First-principles data

| crystal | symmetry | system | functional | remark | result |
|---|---|---|---|---|---|
| alpha-quartz SiO2 | P3221 | As on Si's site next to a vacancy of O, in its lowest form at each charge | DD-r2SCAN | the supercell may bias an open shell's anisotropy; not checked against measurements | slope of the formation energy with tensile biaxial strain in the (001) plane (charge 0) 12 meV/%; slope of the formation energy with tensile strain under uniaxial stress along [100] (charge 0, minimum over orientations) -1 meV/%; slope of the formation energy with tensile strain under uniaxial stress along [100] (charge 0, maximum over orientations) 15 meV/% |
| wurtzite-structure (B4) CoO(0001) with 5.7 bridging OH per nm², standing in for the native oxide of cobalt | - | tetrakis(dimethylamido)hafnium adsorbed on a full inhibitor layer of acetic acid (bound by AcOH + OH* → C2H3O2* + H2O; 5.7 per nm²), 1.40 nm² cell | optB88-vdW//r2SCAN+rVV10 | not checked against measurements; this method nearly closes the oxide's gap | molecular adsorption energy (negative if bound) -0.74 eV |
| solid Ta(C5H15N2Si)2(C6F5N)Cl (C5H15N2Si has SMILES CN(C)[N-][Si](C)(C)C, C6F5N has SMILES [N-2]c1c(F)c(F)c(F)c(F)c1F) | - | molecular crystal, space group P21/c, 4 formula units per primitive cell | r2SCAN-D4//rev-vdW-DF2 | the same calculation in rev-vdW-DF2 missed its lab check on differences between like compounds | static sublimation energy (no vibrations) 134.9 kJ/mol; sublimation enthalpy at 298 K (estimated as the static energy minus 2RT) 130.0 kJ/mol; D4 dispersion part of the static sublimation energy 82.6 kJ/mol |
| a-InGaZnO (In:Ga:Zn = 5:1:6) | - | O atom (neighbours Zn at 1.93 Å (which has 5 O), In at 2.16 Å (6 O), In at 2.22 Å (6 O), In at 2.41 Å (6 O)), defect-free, quenched sample 4, 1 eV broadening, energy scale calibrated to ZnO's measured peak | r2SCAN with a full core hole | not checked against measurements; a learned potential made the glass | peak cross-section of the O K-edge absorption (1st of 2 peaks) 1.12 Mb; peak cross-section of the O K-edge absorption (2nd of 2 peaks) 0.90 Mb |
| subsurface interstitial B under the Al(111) surface | - | 2.0 B atoms/nm², most stable site 2.15 to 4.3 Å deep | rev-vdW-DF2 | - | height of B above the clean surface's top atoms -3.56 Å; distance from B to the nearest Al 2.15 Å; Bader charge of B -3.25 e |
| Wulff shape of α (corundum, R-3c) Al2O3 | - | bare, built from the faces (0001), (01-12), (10-10), (11-20) | r2SCAN+rVV10 | not checked against measurements | area share of the (11-20) faces 16 %; area share of the (0001) faces 17 %; area share of the (01-12) faces 57 %; area share of the (10-10) faces 10 % |
| a-HfO2 with an OH site density of 6.7 sites/nm² | - | reaction O-H* + SiMe3(OMe) → O-SiMe3* + MeOH (SiMe3(OMe) = methoxytrimethylsilane), 1.19 nm² cell | optB88-vdW//r2SCAN+rVV10 | not checked against measurements; one patch of a glass that a learned potential made | reaction energy (from the separated reactants to the adsorbed products) -1.13 eV; reaction energy (from the separated reactants to the separated products) -0.37 eV; desorption energy of the gaseous product 0.76 eV |
| gaseous NbH3Cp2 | - | 10 Pa in 100 Pa of N2 | unimolecular rate theory on CCSD(T)//PBE0-D3(BJ) | the same calculation in ωB97M-V missed its lab check on main-group rates; the fastest channel needs a change of spin, so may be far slower | log10 of an upper bound on the total one-step unimolecular decomposition rate in s⁻¹ (100 °C) 3.8; log10 of an upper bound on the total one-step unimolecular decomposition rate in s⁻¹ (200 °C) 5.7; log10 of an upper bound on the total one-step unimolecular decomposition rate in s⁻¹ (300 °C) 6.4; log10 of an upper bound on the total one-step unimolecular decomposition rate in s⁻¹ (400 °C) 6.7 |
| gas-phase bond cleavage in CFClBr⁻ yielding CFBr + Cl⁻ | - | - | ωB97M-V//ωB97X-D3(BJ) | not checked against measurements | dissociation energy at 0 K 1.18 eV |
| NH2/NH-terminated β-Si3N4(0001) with 6.0 NH2 nm⁻² and 6.0 NH nm⁻² | - | C atom (in C6H19HfN4; bonded to 2 H, N and C; one of 2 alike) of the adsorbed product of the step N-Hf(NEtMe)3* + N2H4 → N-Hf(NEtMe)2(NHNH2)* + HNEtMe (earlier: Hf(NEtMe)4 binds at N-H and loses NEtMe as HNEtMe), coverage 0.67 per nm² | PBEsol ΔSCF on r2SCAN+rVV10 geometries | not checked against measurements; the product may have lower forms | core-level C 1s binding-energy shift (relative to C bonded to 2 H, N and C in gaseous Hf(NEtMe)4) -1.45 eV |
| Ge | Fd-3m | interstitial Pd at the extrinsic stacking fault on (111), charge 0 | r2SCAN (VASP) | - | Bader charge of Pd (on the lowest site in or beside the fault) -0.4 e; shortest Pd-Ge distance (on the lowest site in or beside the fault) 2.471 Å; Bader charge of Pd (far from the fault) -0.3 e; shortest Pd-Ge distance (far from the fault) 2.473 Å; relaxation volume (far from the fault) 14.9 Å³ |
| Mo(110)/m-HfO2(010)/Mo(110) stack with 5.6 extra O atoms per nm² | - | mean line of the regular Mo atoms inside the electrode in a stack | r2SCAN ΔSCF | one small model of the interface | core-level Mo 3d5/2 binding energy (from the Fermi level, calibrated to one measured line) 228.13 eV |
| clean (111) facet of Cu | - | reaction Ru(EtCp)2 → C14H17Ru* + H* (by C-H scission; Ru(EtCp)2 = bis(ethylcyclopentadienyl)ruthenium) at a full inhibitor layer of ethanethiol (bound by EtSH → C2H5S* + ½ H2; 6.1 per nm²), less one molecule per cell,, 1.48 nm² cell | rev-vdW-DF2//r2SCAN+rVV10 | not checked against measurements | transition-state energy (relative to the separated reactants) 1.03 eV; activation barrier (from the adsorbed state) 1.71 eV; shift of the transition-state energy by the inhibitor (inhibited less uninhibited surface, each at its best site) 0.69 eV; reaction energy (from the separated reactants to the adsorbed products) 0.56 eV |
| CH3NC(CH3)NCH* → CH3NC(CH3)N* + CH* on Ru/Si-terminated RuSi(110) with the CsCl structure | - | - | RPBE//rev-vdW-DF2 | not checked against measurements | reaction energy (each species adsorbed separately) 0.30 eV |
| P21/c HfO2 with 6.25% of the cations replaced by Ba, charge-balanced by O vacancies at 3.12% site concentration | - | stress-free, one quasi-random Hf30Ba2O62 cell | r2SCAN+rVV10 | - | mean Bader charge of Ba 1.53 e; mean Bader charge of Hf 2.71 e; mean Bader charge of O -1.36 e |
| fluorine–rubidium neutral-atom pair in isolation | - | lowest electronic state found, relative to the separate atoms | scalar-relativistic Hartree-Fock | not checked against measurements | interaction energy (1.6 Å apart) 2.308 eV; interaction energy (1.8 Å apart) -1.036 eV |
| gas-phase dissociative ionization e⁻ + AlH2(OEt) → AlH2⁺ + OEt + 2 e⁻ | - | - | r2SCAN-D4//ωB97X-D3(BJ) | not checked against measurements; a structure keeps a stray imaginary mode | thermochemical threshold energy at 0 K 11.91 eV |
| La2Si2O7 (amorphous) | - | reaction La-O + HF → La-F + H-O of one molecule with one La-O bond, at one 2.45 Å bond picked as typical, with the attacked La bonded to 7 O, and the leaving O to 1 Si and 2 La at angles of 97° and 145° to the bond | PBE0-D3(BJ) on r2SCAN+rVV10 geometries | the same calculation in r2SCAN+rVV10 missed its lab check on reaction energies; a learned potential made the glass; other bonds change too; the search is unsure in glasses with a metal; the molecule falls apart with no barrier | reaction energy (from the free gas and the empty glass, negative if favourable) -0.48 eV |
| 4-atom Cu cluster on TiN(111) terminated by a complete F layer at the positions of the next N layer | - | lowest form found, unreacted with the surface | DFT-PBEsol | the same calculation in r2SCAN+rVV10 missed its lab check; an idealized termination | binding energy per atom against isolated adatoms (positive if bound) 1.79 eV; energy to detach one atom as an isolated adatom 2.53 eV; energy per atom relative to the bulk metal 2.21 eV; binding energy per atom against free atoms (positive if bound) 1.86 eV; energy to split into adsorbed clusters of 2 and 2 atoms 1.96 eV |
| an extra Na atom in amorphous sp²-bonded BN | - | Fermi level at mid-gap | r2SCAN+rVV10 on r2SCAN geometries | not checked against measurements; the glass is a bond-switching model | most stable charge state 1 e |
| clean C54-TiSi2(001) slab | - | surface Ti atom (bonded to 8 Si, and to 2 C of the adsorbate; level with the adsorbate-free surface's top heavy atom) beside intact adsorbed thiophene, coverage 0.64 per nm² | PBEsol ΔSCF on r2SCAN+rVV10 geometries | its lab check passed, but had no case like this; the thin slab distorts; the surface is metastable, as it has a lower form | core-level Ti 2p3/2 binding-energy shift (relative to the substrate's own line) 0.42 eV |
| Al-terminated RuAl(100) with an adlayer of CN | - | 1.07 nm² cell | optB88-vdW//rev-vdW-DF2 | not checked against measurements | mean formation energy per adsorbate (0.9 per nm², against CH4(g), NH3(g) and H2(g)) 1.85 eV; mean formation energy per adsorbate (3.7 per nm², against CH4(g), NH3(g) and H2(g)) 1.90 eV; mean formation energy per adsorbate (5.6 per nm², against CH4(g), NH3(g) and H2(g)) 1.98 eV; mean formation energy per adsorbate (7.4 per nm², against CH4(g), NH3(g) and H2(g)) 2.17 eV |
| the second transition state in the aqueous cleavage of the Zn-O bond of Zn(OH)(H2O)2-OIn(OH)2(H2O) (a cluster model of an oxide of In, Ga, Zn or Sn, such as IGZO or ITO) by H3PO4 | - | 3 further explicit waters, etchant at 1 mol/L, a path on which the metal first binds the new group; at this point: Zn-O breaks | ωB97M-V/SMD//B3LYP-D4 | - | intrinsic atomic orbital charge on the central Zn 1.57 e; intrinsic atomic orbital charge on the leaving O -0.92 e |
| O2/anatase-TiO2(101), clean surface | - | coverage 0.86 per nm², intact | RPBE-D3//r2SCAN+rVV10 | not checked against measurements | adsorption energy (negative if bound) -0.09 eV |
| a-InGaZnO (In:Ga:Zn = 1:2:1) | - | Ga atom (bonded to 4 O; 2.42 Å from the defect) at interstitial H (charge +1; as a hydroxyl; nearest metals Ga at 2.4 Å, Ga at 2.4 Å, Ga at 2.7 Å, Ga at 2.8 Å and Ga at 3.2 Å) | DFT (r2SCAN) | such values missed their lab check; a learned potential made the glass; includes a lasting rearrangement of the glass | quadrupole coupling C_Q of ⁷¹Ga 19.9 MHz; field-gradient asymmetry η 0.40 |
| bare wz-ZnO(10-10) | - | reaction ZnCl2(NH3)* + NH3(g) → ZnCl2(NH3)2* at a top Zn atom (originally bonded to 3 O), 1.34 nm² cell | ωB97M-V//r2SCAN+rVV10 | not checked against measurements; a state may be metastable | reaction energy of the ligand's uptake -1.26 eV |
| non-crystalline In-Zn oxide of metal composition In:Zn = 1:1 | - | 36 Zn atoms, defect-free, quenched sample 4 | DFT (r2SCAN) | such values missed their lab check; a learned potential made the glass | mean size of the quadrupole coupling C_Q of ⁶⁷Zn (over all) 21.6 MHz; mean size of the quadrupole coupling C_Q of ⁶⁷Zn (over the 32 bonded to 4 O) 21.8 MHz; mean size of the quadrupole coupling C_Q of ⁶⁷Zn (over the 4 bonded to 5 O) 20.4 MHz |
| Ru | P63/mmc | free-standing 1.07 nm thick (0001) film, 5 atomic layers, with 7.9 F atoms/nm² adsorbed in an ordered layer on the top face | DFT (r2SCAN) | - | density of states at the Fermi level (per atom of the conductor) 1.02 states/(eV atom) |
| electron-induced loss of a singly charged oxygen cation from gas-phase POBr3 leaving neutral PBr3 and 2 free electrons | - | - | B2GP-PLYP-D3(BJ)//ωB97X-D3(BJ) | not checked against measurements | thermochemical threshold energy at 0 K 18.70 eV |
| tetragonal HfO2 (P42/nmc) whose cation sites are 3.12% La and 3.12% Gd and whose O sites are 1.56% vacant for charge compensation | - | stress-free, one quasi-random Hf30LaGdO63 cell | r2SCAN+rVV10 | not checked against measurements; the tetragonal cell is distorted, and is tetragonal only on average | shortest edge of the pseudocubic cell 5.093 Å; middle edge of the pseudocubic cell 5.095 Å; longest edge of the pseudocubic cell 5.172 Å |
| Br–Si bond cleavage in adsorbed SiBr, leaving Br* and Si*, on tetragonal MoSi2(112) with Si termination | - | - | optB88-vdW//rev-vdW-DF2 | the same calculation in rev-vdW-DF2 missed its lab check; the surface itself rearranges | activation barrier from the adsorbed reactant 0.14 eV |
| CH3NCH adsorbed on Al-terminated Al3Ti(110) | - | - | rev-vdW-DF2 | this method missed its lab check | formation energy (against CH4(g), NH3(g) and H2(g)) 2.05 eV |